First-principles data

tetragonal Ba2AgZn4In3 in P-4m2 | r2SCAN | ΔHf -0.34 eV atom⁻¹
tetragonal SrMn2AsP in I4mm | r2SCAN | electric field gradient Vzz at P -0.85 ×10²¹ V/m² | electric field gradient asymmetry η at the phosphorus nucleus 0.00
trigonal HgGaTeCl in P3m1 | r2SCAN+rVV10 | electron effective mass in the ab plane 0.30 m_e | electron m* (∥ c) 0.56 m_e
cubic Sr3AsCl3 in Pm-3m | r2SCAN+rVV10 | As 4s electron count per atom (filled states) 1.7 | occupied As 4s band centre relative to the VBM -9.02 eV | As 4p electron count per atom (filled states) 5.1 | occupied As 4p band centre relative to the VBM -0.93 eV | Cl 3p electron count per atom (filled states) 5.8 | occupied Cl 3p band centre relative to the VBM -4.39 eV
AcGeIrO6 in P-31c | r2SCAN | net magnetic moment μ 0.00 μB per atom
tetragonal Zr4TiRh5 in P4/mmm | r2SCAN | electric field gradient Vzz at Ti 0.51 ×10²¹ V/m² | electric field gradient asymmetry η at the titanium nucleus 0.00 | size of the Ti NMR quadrupolar coupling CQ 3.04 MHz | highest pure quadrupole resonance frequency of titanium 0.650 MHz
trigonal Sn2As2Te5 in P-3m1 | HSE06 | calculated smallest direct gap 0.30 eV | calculated band gap with SOC 0.11 eV | calculated minimum direct band gap with spin-orbit coupling 0.23 eV
tetragonal Cs2NaMg2H7 in I4/mmm | r2SCAN+rVV10 shifted to the HSE06 gap | n⊥c (λ = 589 nm) 1.91 | c-axis refractive index at 589 nm 1.88
hexagonal Ba2Ni in P63mc | r2SCAN+rVV10 | real part of the dielectric function at 633 nm -0.71 | ε2 at 633 nm 13
triclinic C22H22N4NiO4 in P-1 | r2SCAN+rVV10 | electron effective mass along an axis tilted 14 degrees from [1−11] 3.9 m_e | electron effective mass along an axis tilted 17 degrees from [11−1] 12 m_e
triclinic ZnInAlTe3Se in P1 | r2SCAN+rVV10 | elastic stiffness C45 -0.1 GPa | elastic stiffness C46 -0.2 GPa | elastic stiffness C56 0.2 GPa
CaV2O4 in C2221 | r2SCAN+U | compression modulus 183 GPa